First-principles data

| Crystal | Space group | Method | Bulk modulus B0 [GPa] |
|---|---|---|---|
| Ti4TaAl3 | P4/mmm | r2SCAN | 125 |